We ran PBEsol+SOC on Cu4Fe2SiGeS8 [Pm] and found that its largest spin moment on one atom is 3.203 μB and its largest orbital moment on one atom, in size is 0.108 μB. When rhombohedral bismuth ferrite is calculated with MS-B86bl, the largest spin moment on one atom is 3.906 μB. In experiments on it, the ordered moment is 3.75 μB (R3c, for Fe). We ran HSE06 on CrSbF6 [R-3] (+1.5% shear strain between [1-100] and [0001]) and found that its largest spin moment on one atom is 2.596 μB, its energy relative to the unstrained cell is 0.333 meV/atom and its shear stress is 0.503 GPa. We ran TPSS on La2Mn2O3Te2 [#139] (-0.8% biaxial strain parallel to (100)) and found that its largest spin moment on one atom is 4.138 μB. When BaSr5Ni2O8 [#5] is calculated with SOGGA, the largest spin moment on one atom is 1.252 μB and the energy of mixing from Ba3NiO4 and Sr3NiO4 in the R-3c structure is 8.850 meV/atom. When MnSe (manganese selenide) [#119] is calculated with LAK, the largest spin moment on one atom is 4.387 μB. We ran SCAN+rVV10 on VInSbF6 [P3] and found that its largest spin moment on one atom is 2.654 μB. We ran rVV10 on GdHAt2 [#194] and found that its largest spin moment on one atom is 6.819 μB.